Simulation summary

compound, symmetry, theory, result
Ba6Rh2Ag, P-31m, r²SCAN, nearest-neighbour bond length d(Ba–Rh) 3.06 Å; nearest-neighbour bond length d(Ba–Ag) 3.46 Å
Lu2Pd2Pb, P4/mbm, r²SCAN, distance between nearest palladium atoms 2.78 Å; nearest-neighbour bond length d(Lu–Pd) 2.86 Å; nearest-neighbour bond length d(Pd–Pb) 3.06 Å
K3Ce2PrS6, C2/m, r2SCAN+rVV10, nearest-neighbour bond length d(Ce–S) 2.87 Å; nearest-neighbour bond length d(Pr–S) 2.88 Å; nearest-neighbour bond length d(K–S) 3.21 Å
Rb2TbNpO6, Fm-3m, r²SCAN, nearest-neighbour bond length d(Np–O) 2.02 Å; nearest-neighbour bond length d(Tb–O) 2.29 Å; nearest-neighbour bond length d(Rb–O) 3.05 Å
Sc2FeIn, P4/mmm, r²SCAN, nearest-neighbour bond length d(Sc–Fe) 2.79 Å; nearest-neighbour bond length d(Sc–In) 3.10 Å
NbMn4Al, F-43m, r²SCAN, distance between nearest manganese atoms 2.40 Å; nearest-neighbour bond length d(Mn–Al) 2.84 Å; nearest-neighbour bond length d(Nb–Mn) 2.85 Å
Mg2Si2AsP3, C2, r²SCAN, nearest-neighbour bond length d(Si–P) 2.25 Å; nearest-neighbour bond length d(Si–As) 2.35 Å; nearest-neighbour bond length d(Mg–P) 2.54 Å
Ca3La2Sb3O14, C2/m, r²SCAN, nearest-neighbour bond length d(Sb–O) 1.94 Å; nearest-neighbour bond length d(Ca–O) 2.24 Å; nearest-neighbour bond length d(La–O) 2.33 Å
Zn2GaAl, C2/m, r²SCAN, nearest-neighbour bond length d(Zn–Ga) 2.75 Å; nearest-neighbour bond length d(Zn–Al) 2.76 Å
Ti2V2In, I4/mmm, r²SCAN, distance between nearest vanadium atoms 2.66 Å; nearest-neighbour bond length d(Ti–V) 2.72 Å; nearest-neighbour bond length d(Ti–In) 2.95 Å
Gd4Po3S4, C2/m, r2SCAN+rVV10, nearest-neighbour bond length d(Gd–S) 2.71 Å; distance between nearest polonium atoms 3.00 Å; nearest-neighbour bond length d(Gd–Po) 3.19 Å
Tl2PrSmS4, P2/m, r2SCAN+rVV10, nearest-neighbour bond length d(Sm–S) 2.81 Å; nearest-neighbour bond length d(Pr–S) 2.86 Å; nearest-neighbour bond length d(Tl–S) 3.21 Å